a single Ir adatom at an A step (with a square microfacet) of Rh(111) by PBEsol (remark: the same calculation in r2SCAN+rVV10 missed its lab check on metal adatoms; one such structure, met by chance) -> adsorption energy from the free atom, once it has entered or rearranged the surface -7.883 eV
isolated Ru adatom on Cu(100) covered with 0.25 ML of O by r2SCAN+rVV10 (remark: this method missed its lab check on metal adatoms; functionals disagree on its spin; the added element's arrangement is assumed; one such structure, met by chance) -> adsorption energy from the free atom, once it has entered or rearranged the surface -4.643 eV
a single Mo adatom on Ta(110) with Sb in a quarter of its top layer by r2SCAN+rVV10 (remark: this method missed its lab check on metal adatoms; the added element's arrangement is assumed; one such structure, met by chance) -> adsorption energy from the free atom, once it has entered or rearranged the surface -6.579 eV
a single Ru adatom on Si(111), with one Cl on each top Si atom by r2SCAN+rVV10 (remark: this method missed its lab check on metal adatoms; one such structure, met by chance) -> adsorption energy from the free atom, once it has entered or rearranged the surface -4.774 eV
one adsorbed Ir atom at a B-type step (triangular microfacet) of Ir(111) with an alternating Ir–Zn step edge by r2SCAN+rVV10 (remark: this method missed its lab check on metal adatoms; the program warned about an electronic state; the added element's arrangement is assumed; one such structure, met by chance) -> adsorption energy from the free atom, once it has entered or rearranged the surface -7.473 eV
single Mo adatom on Co(0001) with 0.25 ML Mg substituted into the top layer by RPBE (remark: the same calculation in r2SCAN+rVV10 missed its lab check on metal adatoms; the added element's arrangement is assumed; one such structure, met by chance) -> adsorption energy from the free atom, once it has entered or rearranged the surface -4.975 eV
a single Mo adatom on W(110) with Bi in a quarter of its top layer by r2SCAN+rVV10 (remark: this method missed its lab check on metal adatoms; the added element's arrangement is assumed; one such structure, met by chance) -> adsorption energy from the free atom, once it has entered or rearranged the surface -7.641 eV
individual Mo ad-atom on Mo(110) whose topmost layer has one in four atoms replaced by Au by r2SCAN+rVV10 (remark: this method missed its lab check on metal adatoms; the added element's arrangement is assumed; one such structure, met by chance) -> adsorption energy from the free atom, once it has entered or rearranged the surface -6.507 eV